DFT results

When the reaction O-H* + MoO2Cl2 → O-MoO2Cl* + HCl at a full inhibitor layer of (dimethylamino)trimethylsilane (bound by SiMe3(NMe2) + H* → SiC3H9* + C2H7N; 3.1 per nm²) on m-HfO2(-111) with surface hydroxyls present as bridging OH (2.3 nm⁻²) and terminal OH (2.3 nm⁻²) (1.31 nm² supercell) is calculated with rev-vdW-DF2//r2SCAN+rVV10 (remark: not checked against measurements), the energy of the separated products relative to the separated reactants is 1.61 eV.
When the reaction [C6H5S]* + MoCl5 → Cl* + [C6H5S]MoCl4* at a full inhibitor layer of benzenethiol (bound by PhSH → C6H5S* + ½ H2; 2.8 per nm²) on clean TiN(100) (1.78 nm² supercell) is calculated with r2SCAN+rVV10 (remark: not checked against measurements; in the adsorbed product the ligand only bridges to the surface), the reaction energy from the separated reactants to the adsorbed products is -3.01 eV.
When the reaction CH3S* + H2O → MeSH + OH* at a full inhibitor layer of methanethiol (bound by MeSH → CH3S* + ½ H2; 6.3 per nm²) on bare Ru(0001) (1.57 nm² cell) is calculated with r2SCAN+rVV10 (remark: this method missed its lab check on layers' densities and losses), the reaction energy from the separated reactants to the adsorbed products is 0.43 eV, the energy of the separated products relative to the separated reactants is 1.63 eV, the reaction energy from the separated reactants to the separated products, with the surface annealed is 1.33 eV and the energy required to desorb the gaseous product is 1.21 eV.
When the reaction Mo(CO)6 → Mo(CO)5* + CO* at a full inhibitor layer of aniline (bound by aniline → C6H6N* + ½ H2; 2.7 per nm²) on bare W(110) slab (1.48 nm² supercell) is calculated with rev-vdW-DF2//r2SCAN+rVV10 (remark: not checked against measurements), the reaction energy from the separated reactants to the adsorbed products is -1.67 eV.
When the reaction O-[C3H9Si]* + NiCp2 → O-Ni(C5H5)* + [C3H9Si]C5H5 (NiCp2 = bis(cyclopentadienyl)nickel) at a full inhibitor layer of (dimethylamino)trimethylsilane (bound by SiMe3(NMe2) + H* → SiC3H9* + C2H7N; 2.8 per nm²), less one molecule per cell, on amorphous SiO2 surface with an OH density of 4.1 nm⁻² (1.45 nm² supercell) is calculated with HSE06-D3(BJ)//r2SCAN+rVV10 (remark: not checked against measurements; includes a rearrangement of the surface; one patch of a glass that a learned potential made; the slab has a lower form), the energy of the separated products relative to the separated reactants is 1.80 eV.